Calculated properties

Formula & System & Method & Remark & Greatest depth of the Ar (below the host's highest atom, negative above it) [Å] \\
\hline
amorphous SiO2 bearing F, in a rearranged configuration & one impact of a neutral 50 eV Ar atom, 0 K slab, normal-incidence trajectory whose line lies 0.56 Å from F 1.4 Å under the top and 0.92 Å from Si 2.3 Å under the top & r2SCAN molecular dynamics & the slab is thin for this impact; one trajectory, not a mean; a learned potential made the glass & 1.67 \\